Computed values

Q: What does HSE06 hybrid DFT give for a missing selenium atom in SnPtSe [Pca21, no. 29] (remark: further charges may be stable)?
A: The (0/2+) level relative to the valence band maximum is 0.41 eV and the (0/2+) level's depth below the conduction band minimum is 0.23 eV.

Q: What does r²SCAN with HSE06 band edges give for a missing lead atom in PbAs2O6 [P-31m, no. 162]?
A: The (2-/-) level relative to the valence band maximum is 0.33 eV and the (2-/-) level's depth below the conduction band minimum is 3.53 eV.

Q: What does r²SCAN with HSE06 band edges give for vanadium substituting for silicon in Ba3SiO5 [I4/mcm, no. 140]?
A: The (0/+) level relative to the valence band maximum is 2.95 eV, the (0/+) level's depth below the conduction band minimum is 2.06 eV, the (-/0) level relative to the valence band maximum is 3.73 eV, the (-/0) level's depth below the conduction band minimum is 1.28 eV, the (2-/-) level relative to the valence band maximum is 4.58 eV and the (2-/-) level's depth below the conduction band minimum is 0.44 eV.

Q: What does HSE06 hybrid DFT give for the titanium self-interstitial in dolomite-type BaTiB2O6 (remark: The perfect crystal gains by a distortion that a defect or a carrier set off in another calculation, so it is probably unstable at 0 K, and these numbers are for the undistorted form)?
A: The (2+/3+) level relative to the valence band maximum is 3.21 eV and the (2+/3+) level's depth below the conduction band minimum is 1.03 eV.

Task: estimate the HSE06 hybrid DFT result for tantalum substituting for tungsten in WN2 [Fd-3m, no. 227].
Answer: (-/0) level relative to the valence band maximum 0.19 eV and (-/0) level's depth below the conduction band minimum 1.19 eV

Task: estimate the r²SCAN with HSE06 band edges result for carbon substituting for oxygen in Al3O3N [R-3m, no. 166] (remark: further charges may be stable).
Answer: (3+/4+) level relative to the valence band maximum 0.56 eV

Task: estimate the HSE06 hybrid DFT result for a missing germanium atom in ZrGeTe4 [Cmc21, no. 36] (remark: further charges may be stable).
Answer: (2-/0) level relative to the valence band maximum 0.61 eV and (2-/0) level's depth below the conduction band minimum 0.14 eV

Task: estimate the r²SCAN with HSE06 band edges result for a missing niobium atom in Nb2BaO6 [Pbam, no. 55].
Answer: (2+/3+) level relative to the valence band maximum 0.70 eV, (-/0) level relative to the valence band maximum 1.86 eV, (-/0) level's depth below the conduction band minimum 2.22 eV, (5-/-) level relative to the valence band maximum 1.90 eV and (5-/-) level's depth below the conduction band minimum 2.18 eV